CsLuZnTe₂Se (space group #63)
functional: r2SCAN+rVV10
electric field gradient V_zz at Te: 20.1 ×10²¹ V/m²
asymmetry parameter η of the Te EFG tensor: 0.08
electric field gradient V_zz at Se: 11.9 ×10²¹ V/m²
asymmetry parameter η of the Se EFG tensor: 0.08

Au₃SnBi (space group #14)
functional: DFT (r2SCAN)
electric field gradient V_zz at Sn: -6.62 ×10²¹ V/m²
asymmetry parameter η of the Sn EFG tensor: 0.36
electric field gradient V_zz at Bi: 10.1 ×10²¹ V/m²
asymmetry parameter η of the Bi EFG tensor: 0.95
Bi quadrupolar coupling magnitude: 103 MHz
position of the highest-frequency peak in the bismuth NQR spectrum: 15.8 MHz

NbV₄Fe₅ (space group #123)
functional: DFT (r2SCAN)
electric field gradient V_zz at Nb: -0.32 ×10²¹ V/m²
asymmetry parameter η of the Nb EFG tensor: 0.00
Nb quadrupolar coupling magnitude: 2.47 MHz
position of the highest-frequency peak in the niobium NQR spectrum: 0.412 MHz

RbCaScCl₆ (space group #163)
functional: r2SCAN+rVV10
electric field gradient V_zz at Rb: -1.19 ×10²¹ V/m²
asymmetry parameter η of the Rb EFG tensor: 0.00
Rb quadrupolar coupling magnitude: 3.83 MHz
position of the highest-frequency peak in the rubidium NQR spectrum: 1.92 MHz
electric field gradient V_zz at Ca: 0.75 ×10²¹ V/m²
asymmetry parameter η of the Ca EFG tensor: 0.00